| crystal | space group | functional | bulk modulus B0 [GPa] |
|---|---|---|---|
| ScGaAl2N4 | Cmmm | PET-OMAD-S (machine-learned potential) | 246 |
| PdBaTe2 | I-4m2, #119 | SevenNet-l3i5 (machine-learned potential) | 50 |
| ZnSnMg2O4 | Pmm2, #25 | rVV10 | 81 |
| CsLiZnO2 | P3m1 | PET-OMAD-S (machine-learned potential) | 71 |
| SrAu | R-3m | HSE06 | 24 |
| Hg2CdMg3Se2Te4 | P1, #1 | PET-OMat-S (machine-learned potential) | 37 |
| Mg3ZnGe2O8 | P-3m1 | rigid-ion Morse (force field) | 107 |
| IrMoVTi | F-43m, #216 | PET-OMat-S (machine-learned potential) | 224 |